Computed values

Task: estimate the harmonic transition-state theory on optB88-vdW//rev-vdW-DF2 result for the surface dissociation step CHCCH* + * → CHCC* + H* on Co/Si-terminated CoSi$_2$(110) (remark: the same calculation in rev-vdW-DF2 missed its lab check on barriers).
Answer: log10 of the forward rate constant in s⁻¹ (200 °C) 5.5, log10 of the forward rate constant in s⁻¹ (300 °C) 6.9, log10 of the forward rate constant in s⁻¹ (400 °C) 7.9 and log10 of the backward rate constant in s⁻¹ (300 °C, per site at unit coverages) 7.3